DFT results

DFT-HSE06 run on WSe2, 2D form, in the unit cell of WS2 finished: calculated band gap = 2.00 eV
HSE06@PBE run on cubic TaNaO3 (Pm-3m), biaxial ε∥ = +1%, (001) plane finished: calculated band gap = 4.08 eV; vs experiment: unstrained TaNaO3 (orthorhombic, Pnma): band gap 4.1 eV (direct)
HSE06@PBE run on K3LaCl6 (Fm-3m) finished: calculated band gap = 5.77 eV
DFT-PBEsol run on MgCdZn2O4 (R3m), +0.75% biaxial strain in the (11-20) plane finished: calculated band gap = 0.46 eV
DFT-HSE06 run on Ge2Sc2Se5 (P-3m1), in the unit cell of Ge2Ga2Se5 finished: calculated band gap = 1.13 eV
DFT-r2SCAN run on RbCdBr3 (Pm-3m) finished: calculated band gap = 1.45 eV
DFT-HSE06 run on LuInGa2O6 (P-3m1) finished: calculated band gap = 3.60 eV
DFT (LDA) run on Rb2Ge2Cl3Br3 (P-4m2) finished: calculated band gap = 0.16 eV
WC run on Ta3AlC2 (P63/mmc), +2% biaxial strain in the (0001) plane finished: calculated band gap = 0.00 eV
HSE06@PBE run on NbAgO3 (Cmcm) finished: calculated band gap = 2.88 eV; vs experiment: NbAgO3 (phase not stated): band gap 2.86 eV
revTPSS run on In4PN3 (P-43m) finished: calculated band gap = 0.00 eV
WC run on Hf2TeSeS2, sheet, +0.5% biaxial strain in its plane finished: calculated band gap = 0.66 eV
DFT-PBEsol run on beta-CrPO4 (Cmcm), +3% biaxial strain in the (001) plane (remark: not the ground state) finished: calculated band gap = 0.60 eV
r²SCAN+rVV10 run on AlB5N6 (P-6m2) finished: calculated band gap = 2.96 eV
DFT-HSE06 run on SiO2 (Pna21) finished: calculated band gap = 7.49 eV; vs experiment: SiO2 (quartz, P3121): band gap 9.0 eV (approximate)
DFT-PBEsol run on O3-NaCrO2 (R-3m), -1% uniaxial strain along [1-100] (remark: not the ground state) finished: calculated band gap = 1.13 eV
LAK run on Sn2HfSiO8 (P2/m) finished: calculated band gap = 3.11 eV
DFT-PBEsol run on ZrHfSr2O6 (P4/mmm) finished: calculated band gap = 3.46 eV
DFT-PBE run on Pb2AsTaO6 (Pmm2), on the lattice of Pb2SbTaO6 finished: calculated band gap = 0.88 eV
GW (G0W0@PBE) run on Al3PAs2 (P3m1) finished: calculated band gap = 1.98 eV
DFT-PBEsol run on BiSbSeTe2, 2D form finished: calculated band gap = 0.68 eV
HSE06@PBE run on BaSr3Si4N8 (Cm), +1.5% biaxial strain in the (001) plane finished: calculated band gap = 3.90 eV
GW (G0W0@PBE) run on In2SeS (P63mc) finished: calculated band gap = 1.21 eV
vdW-DF-cx run on Zn5SnS6 (P3m1) finished: calculated band gap = 0.27 eV